Ti2FeIr2PdAl2 (space group P-4m2), +2% biaxial strain in the (001) plane by r2SCAN -> magnetic moment 0.09 μB/atom
PdPtFe2 (space group P4/mmm), +0.8% biaxial strain parallel to (001) by TPSS -> magnetic moment 1.70 μB/atom
PbFe (space group P6/mmm) by TM -> magnetic moment 1.18 μB/atom
FeLa2LiO6 (space group R-3) by r2SCAN+rVV10 (remark: not the ground state) -> magnetic moment 0.30 μB/atom
Ba2MnZn2P2O2 (space group I4/mmm), on the lattice of Ba2MnZn2As2O2 by HSE06 -> magnetic moment 0.55 μB/atom
AlPtNiMn (space group F-43m) by r2SCAN+rVV10 -> magnetic moment 1.17 μB/atom
AgIrCo (space group I4mm) by HSE06 -> magnetic moment 1.02 μB/atom
VPd2Al (space group Fm-3m) by LDA (VWN) (remark: not the ground state) -> magnetic moment 0.40 μB/atom
MnRb2I4 (space group I4/mmm), -1.5% biaxial strain parallel to (001) by LDA -> magnetic moment 0.00 μB/atom
AuNi (space group P4/nmm) by HSEsol (remark: doubtful: the cell isn't fully relaxed) -> magnetic moment 0.46 μB/atom
AlNiCoNb (space group F-43m), uniaxially strained by +1% along [111] by WC -> magnetic moment 0.17 μB/atom
Co2BaSb2 (space group I4/mmm), at the lattice parameters of BaRh2Sb2 by PBEsol+SOC -> magnetic moment 0.22 μB/atom
Ni3CoFe2 (space group P2/m) by r2SCAN -> magnetic moment 1.65 μB/atom
NiC2N2SeS (space group Cm), uniaxially strained by -1.5% along [010] by LDA -> magnetic moment 0.29 μB/atom
Cd5CoLa (space group P4/mmm), at the lattice parameters of LaCoIn5 by HSE06 (remark: doubtful: the cells may be in different spin or electronic states, so their differences needn't come from the stated change) -> magnetic moment 0.29 μB/atom
Pb3Co2Mn (space group Cmmm) by r2SCAN+rVV10 -> magnetic moment 1.20 μB/atom
MgCrH6 (space group R-3) by HSE06 -> magnetic moment 0.30 μB/atom
SnNi2MnSc2 (space group P-3m1) by LDA -> magnetic moment 0.54 μB/atom
Fe2TlNaS4 (space group C2) by r2SCAN (remark: doubtful: it relaxed to a cell whose proportions differ from the given one's by over 8%) -> magnetic moment 0.00 μB/atom
AlCo (space group Pmmn) by LDA -> magnetic moment 0.00 μB/atom
TiZrCl5F (space group I4mm) by SOGGA (remark: not the ground state) -> magnetic moment 0.25 μB/atom
Fe5Hf (space group F-43m), pressurized to 2.5 GPa by HSE06 -> magnetic moment 2.04 μB/atom
Ni2Co (space group I4/mmm), -0.5% biaxial strain parallel to (001) by LDA -> magnetic moment 1.01 μB/atom
cubic antiperovskite AgMn3N by PBEsol (remark: not the ground state) -> magnetic moment 1.47 μB/atom
Ga2Ir6Y3Gd (space group R3m) by HSE06 -> magnetic moment 0.59 μB/atom
WTiS2Te2 (space group P-6m2), uniaxially strained by -2% along [11-20] by LDA (remark: doubtful) -> magnetic moment 0.01 μB/atom
Co4Ni (space group Immm) by GAM -> magnetic moment 1.58 μB/atom
Pt2FeV (space group P4/mmm) by r2SCAN+rVV10 (remark: doubtful) -> magnetic moment 0.25 μB/atom
CoKO2 (space group P4/nmm), +1% biaxial strain parallel to (001) by r2SCAN+rVV10 (remark: not the ground state) -> magnetic moment 1.00 μB/atom
Al3Co8C (space group P422) by BEEF-vdW -> magnetic moment 0.77 μB/atom
MoSrF6 (space group I4/m) by r2SCAN -> magnetic moment 0.25 μB/atom
NbV2S6 (space group R-3) by rVV10 -> magnetic moment 0.19 μB/atom